DFT results

- tetragonal InAlS2 [No. 140], (100) surface plane, film 3.9 angstroms in thickness: DFT-PBEsol E_surf 0.3 J/m2